First-principles data

## the first transition state in the aqueous cleavage of the Ti-N bond of Ti(OOH)(OH)2-NHTi(OH)3 (a cluster model of titanium nitride in peroxide) by F⁻, 3 further explicit waters, etchant at 1 mol/L, a path on which the metal first binds the new group; at this point: Ti-F forms
B3LYP-D4/C-PCM results
interatomic distance r(Ti-N) for the bond to the departing group: 2.185 angstrom
imaginary frequency magnitude: 94 1/cm
Ti-F distance (forming bond): 2.845 angstrom
angle between the incoming and leaving groups at the reaction center: 90 °

## gaseous Ti(NH2), name: amidotitanium
ωB97X-D3(BJ) results
titanium–nitrogen distance: 1.932 angstrom

## first transition state in the aqueous cleavage of the Ti-N bond of Ti(OH)3-NH2 (a cluster model of the oxidised surface of a nitride of Ti) by F⁻, 3 further explicit waters, etchant at 1 mol/L, a path on which the metal first binds the new group; at this point: Ti-F forms
B3LYP-D4/C-PCM results
interatomic distance r(Ti-N) for the bond to the departing group: 2.239 angstrom
imaginary frequency magnitude: 57 1/cm
Ti-F distance (forming bond): 2.600 angstrom
angle between the incoming and leaving groups at the reaction center: 73 °

## transition state in the aqueous cleavage of the Ti-N bond of Ti(OOH)(OH)2-NHTi(OH)3 (a cluster model of titanium nitride in peroxide) by OH⁻, 3 further explicit waters, etchant at 1 mol/L, hydrolysis; at this point: Ti-N breaks
B3LYP-D4/C-PCM results
interatomic distance r(Ti-N) for the bond to the departing group: 3.026 angstrom
imaginary frequency magnitude: 76 1/cm

## gaseous Ti(NMe2)3(OH)
PBE0-D3(BJ) results
d_Ti-N (central atom-ligand bond): 1.894 angstrom
d_Ti-O (central atom-ligand bond): 1.833 angstrom
q(Ti) of the central atom, IAO: 1.37 e
q_Bader(Ti), central atom: 2.17 e

## second transition state in the aqueous cleavage of the Ti-N bond of Ti(OH)3-NH2 (a cluster model of the oxidised surface of a nitride of Ti) by HO2⁻ (keeping its O-O bond), 3 further explicit waters, etchant at 1 mol/L, a path on which the metal first binds the new group; at this point: Ti-N breaks
B3LYP-D4/C-PCM results
interatomic distance r(Ti-N) for the bond to the departing group: 3.067 angstrom
imaginary frequency magnitude: 172 1/cm

## the first intermediate in the aqueous cleavage of the Ti-N bond of Ti(OH)3-NH2 (a cluster model of the oxidised surface of a nitride of Ti) by HCl, 3 further explicit waters, etchant at 1 mol/L, its parts already together, a path on which the metal first binds the new group; at this point: with the bond whole and a new group other than water on the metal
B3LYP-D4/C-PCM results
interatomic distance r(Ti-N) for the bond to the departing group: 1.943 angstrom
internuclear separation R(Ti–Cl) of the new bond: 2.380 angstrom
angle between the newly bound group and the leaving group at the reaction center: 98 °

## gaseous Ti(NCO)(OMe)3⁻, doublet, anion of: (isocyanato)trimethoxotitanium
ωB97X-D3(BJ) results
titanium–nitrogen distance: 2.064 angstrom
length of the shortest bond between central Ti and ligand O: 1.881 angstrom
center-to-ligand d_max(Ti–O): 1.909 angstrom
smallest N–Ti–O valence angle: 103 °
maximum N-Ti-O angle: 108 °
minimum O-Ti-O angle: 108 °